Computed values

Task: estimate the r2SCAN meta-GGA result for the (010) surface of FeCo6Al5 (Cmmm) (ending in Co2Al2 over FeCo2Al).
Answer: half the trace of the surface stress tensor (tensile positive) 1.8 N/m

Q: What does r2SCAN meta-GGA give for B2 DyMg(110) (DyMg termination above DyMg)?
A: The half the trace of the surface stress tensor (tensile positive) is 0.3 N/m.

Task: estimate the r2SCAN meta-GGA result for Sc$_{2}$HfP$_{3}$(10$\bar{1}$) (C2/m) (Sc$_{2}$HfP$_{3}$ termination above Sc$_{2}$HfP$_{3}$).
Answer: half the trace of the surface stress tensor (tensile positive) 2.0 N/m

Task: estimate the r2SCAN meta-GGA result for SrB$_{2}$S$_{4}$(001) (P2$_{1}$/c) (Sr termination above BS).
Answer: half the trace of the surface stress tensor (tensile positive) 0.3 N/m

Q: What does r2SCAN meta-GGA give for Ho$_{2}$In(10$\bar{1}$0) (P6$_{3}$/mmc) (HoIn termination above 2 Ho)?
A: The half the trace of the surface stress tensor (tensile positive) is 1.3 N/m.

Q: What does r2SCAN meta-GGA give for BaScO$_{3}$(110) (Pm$\bar{3}$m) (half a plane of O termination above BaScO)?
A: The half the trace of the surface stress tensor (tensile positive) is -0.1 N/m.

Q: What does r2SCAN meta-GGA give for LaIr$_{3}$B$_{2}$(0001) (P6/mmm) (half a plane of Ir termination above LaB$_{2}$)?
A: The half the trace of the surface stress tensor (tensile positive) is -1.5 N/m.

Q: What does r2SCAN meta-GGA give for LaFe$_{2}$AsN(112) (Cmcm) (FeAs termination above Fe)?
A: The half the trace of the surface stress tensor (tensile positive) is 1.2 N/m.

Task: estimate the r2SCAN+rVV10 result for PdNF(110) (P$\bar{1}$) (PdNF termination above PdNF).
Answer: half the trace of the surface stress tensor (tensile positive) 0.9 N/m

Task: estimate the r2SCAN+rVV10 result for LaAsTe(101) (Pnma) (LaTe termination above Te).
Answer: half the trace of the surface stress tensor (tensile positive) 0.5 N/m

Q: What does r2SCAN+rVV10 give for the (10-10) surface of NiAs-type ScTe (P63/mmc) (ending in Te over 2 Sc)?
A: The half the trace of the surface stress tensor (tensile positive) is 0.9 N/m.

Task: estimate the r2SCAN meta-GGA result for tin(II) oxide carbodiimide(100) (Pccn) (half a plane of N termination above half a plane of C, Sn, half a plane of N and O).
Answer: half the trace of the surface stress tensor (tensile positive) 0.3 N/m

Task: estimate the r2SCAN meta-GGA result for bismuth copper oxytelluride(102) (P4/nmm) (CuO termination above Te).
Answer: half the trace of the surface stress tensor (tensile positive) 0.0 N/m

Q: What does r2SCAN meta-GGA give for the (001) surface of Ca4Ni3C5 (C2/m) (ending in Ca over C)?
A: The half the trace of the surface stress tensor (tensile positive) is -0.1 N/m.

Q: What does r2SCAN meta-GGA give for the (10-10) surface of BaAg2MgV2O8 (P-3) (ending in AgO (out of AgVO2) over VO (out of AgVO2) and O)?
A: The half the trace of the surface stress tensor (tensile positive) is 0.2 N/m.

Task: estimate the r2SCAN+rVV10 result for CuIn$_{3}$P$_{2}$Te$_{2}$(001) (P$\bar{4}$m2) (half a plane of Cu termination above Te).
Answer: half the trace of the surface stress tensor (tensile positive) 0.1 N/m